monoclinic phosphorus oxynitride (space group Cc, No. 9), wavelength: 532 by at 532 nm, r2SCAN carried to HSE06's gap by Miller's rule => largest effective NLO coefficient among phase-matching directions at 532 nm 1.74 pm/V, phase-matched second-harmonic figure of merit d_eff²/n³ at a fundamental wavelength of 532 nm 0.58 pm²/V², orientationally averaged second-order non-linear coefficient d for a 532 nm pump 2.21 pm/V, d_max (all polarizations parallel, 532 nm) 3.77 pm/V